Simulation summary

AlBN2 (P3m1), biaxially strained by -4.5% in the (0001) plane, cell otherwise fixed; DFT-PBEsol; lowest zone-center optical phonon frequency (negative if imaginary) 292.4 cm⁻¹; mean electronic dielectric constant ε_∞ 4.954
antifluorite potassium telluride; GW (G0W0@LDA); calculated band gap 3.50 eV
Pd-Mg compound PdMg (Pm-3m), keeping the PdAl lattice; DFT-PBE; N(E) within ~0.2 eV of E_F 0.435 states/eV per atom; mean Fermi velocity ⟨v_F⟩ 7.836 10⁵ m/s
NaMnAs (sodium manganese arsenide) (P4/nmm), +1.2% (110) biaxial strain; DFT (LDA); calculated band gap 0.25 eV
YInGa2N4 (yttrium indium gallium nitride) (Cm); DFT-PBE (remark: without LO-TO splitting); highest phonon wavenumber at q = 0 (without LO–TO splitting) 591 cm⁻¹
Cr2TiS4 (chromium titanium sulfide) (C2/m), -1% strain applied along the [001] axis; DFT-HSE06; largest atomic spin magnetic moment 2.759 μB
Y2GaBN4 (Pmm2); rev-vdW-DF2; atomic volume 13.1 A^3/atom
HfZrW2Cr2 (Imm2), +1.6% uniaxial strain along [010], other dimensions held; DFT-PBEsol; N(E) within ~0.2 eV of E_F 0.540 states/eV per atom; energy difference ΔE with respect to the unstrained lattice 4.417 meV/atom; σ (uniaxial, tension positive) 5.521 GPa
Fe-Co-Au compound Fe2Co2Au3 (I4mm); DFT-PBE; crystallographic density D_x 13.54 g cm⁻³; nearest-neighbor distance averaged over all atoms 2.616 Å; cell parameter a 2.790 Å; c-axis lattice parameter 25.86 Å; average Au-site bond length (12 nearest neighbors) 2.828 Å
AuGaBr4, sheet, on the lattice of AgGaBr4; DFT-PBE; conduction band minimum below the vacuum level 4.71 eV
tungsten disulfide, nanosheet, isotropic in-plane strain of +2%; DFT-PBEsol; energy difference ΔE with respect to the unstrained lattice 12.24 meV/atom; average in-plane stress σ_2D (+ tensile, − compressive) 3.446 N/m
ferrous chloride (C2/m); DFT (LDA) (remark: not the ground state); largest atomic spin magnetic moment 3.320 μB [observed: FeCl2 (R-3m): ordered moment = 4.2 μB (for Fe, 4.2 K)]
B2 cobalt aluminide, external pressure of 10 GPa; revPBE (remark: without LO-TO splitting); highest phonon wavenumber at q = 0 (without LO–TO splitting) 350 cm⁻¹
Ru-Pt-Ag compound Ru5Pt3Ag2 (Cmmm), +3% strain applied along the [100] axis; DFT-PBE; N(E) within ~0.2 eV of E_F 1.463 states/eV per atom; spin polarisation near the Fermi level -0.56 %; largest atomic spin magnetic moment 0.390 μB; energy difference ΔE with respect to the unstrained lattice 8.910 meV/atom; σ (uniaxial, tension positive) 6.352 GPa
Sc4AlN5 (R-3m), -1.5% uniaxial strain along [11-20]; DFT-PBE; atomic volume 10.8 A^3/atom
tetragonal lead titanate, +1.5% (100) biaxial strain; WC; lowest zone-center optical phonon frequency (negative if imaginary) 60.06 cm⁻¹
Na4GeO3 (Cc); DFT (LDA); E_f -1.60 eV/atom
Sc-Cu-Al compound ScCu4Al8 (I4/mmm); PET-MAD-S 1.6 (machine-learned potential); lowest zone-center optical phonon frequency (negative if imaginary) 78.86 cm⁻¹
Mn-Co-Pt-Ni compound MnCoPtNi (Pmmm); PET-OMat-S (machine-learned potential); isotropic shear modulus μ (Hill approximation) 96.56 GPa; aggregate Young's modulus Y (VRH) 227.9 GPa; Voigt-Reuss-Hill Poisson ratio ν_VRH 0.180; longitudinal sound velocity v_l (polycrystalline) 4.505 km/s; v_t (polycrystal) 2.814 km/s; elastic Debye temperature θ_D 397.5 K
BaCaTi2O6 (barium calcium titanium oxide) (P4/mmm), +1% strain applied along the [110] axis; DFT-r2SCAN; cell parameter a 3.946 Å; c-axis lattice parameter 7.828 Å; crystallographic density D_x 5.028 g cm⁻³; nearest-neighbor distance averaged over all atoms 2.108 Å; minimum first-shell distance around Ba 2.773 Å; longest Ba–neighbour distance in the first coordination sphere 2.855 Å
HfVO4 (hafnium vanadium oxide) (Cm); PW91; net spin moment 0.17 μB/atom
CdCu2SiSe4 (I-4), +2.4% (001) biaxial strain; DFT-PBEsol; atomic volume 22.4 A^3/atom
Cs2SnBr3I3 (Fmm2); MS2 (remark: doubtful: it includes the strain energy of another functional's geometry); E_f -1.28 eV/atom
ZrMoO5 (zirconium molybdenum oxide) (Pm), -2% (010) biaxial strain; DFT-PBEsol; atomic volume 13.0 A^3/atom